According to GGA-PBEsol, BeRe8Ca2B7 (P1, no. 1) has a D_calc of 11.96 g/cm³, an energy relative to competing phases of 75 meV/atom and a density of states at the Fermi energy of 0.42 per eV per atom.
At the r²SCAN+U level, Zn2BeFeSi2O8 (R3) shows a D_calc of 3.92 g/cm³ and an energy relative to competing phases of 17 meV/atom.
According to r²SCAN+rVV10, LaInTe (P4/nmm) has a D_calc of 6.88 g/cm³, an energy relative to competing phases of 149 meV/atom, an E_coh per atom of 4.29 eV atom⁻¹ and a density of states at the Fermi energy of 0.77 per eV per atom.
According to GGA-PBEsol, ZnPt4Si3 (Pmn21, no. 31) has a D_calc of 13.01 g/cm³, an energy relative to competing phases of -19 meV/atom and a density of states at the Fermi energy of 0.19 per eV per atom.